r2SCAN+rVV10 predicts that AlSiNTe2 (P3m1, trigonal) has a magnetic moment of 0.00 μ_B/atom.
GGA-PBEsol gives KTaB2O6 (Cmc21, orthorhombic) a magnetic moment of 0.00 μ_B/atom.
r²SCAN predicts that the La-Mg-Ni compound LaMg2Ni9 (R-3m, rhombohedral) has a magnetic moment of 0.27 μ_B/atom.
r²SCAN predicts that Ba4Ti8As8O3 (P4/mmm, tetragonal) has a magnetic moment of 0.00 μ_B/atom.
r2SCANh gives delta-uranium trioxide a magnetic moment of 0.00 μ_B/atom.
r2SCAN+rVV10 predicts that BeGaPTe (R3m, rhombohedral) has a magnetic moment of 0.00 μ_B/atom.
r²SCAN gives CaTh(PO4)2 (calcium thorium phosphate) (I-4m2, tetragonal) a magnetic moment of 0.00 μ_B/atom.
GGA-PBEsol gives YZr8Al2Pb4N4 (Pm, monoclinic) a magnetic moment of 0.00 μ_B/atom.